MnCoRuSn (Pmmm, #47)
functional: DFT (r2SCAN)
net magnetic moment: 1.15 μB per atom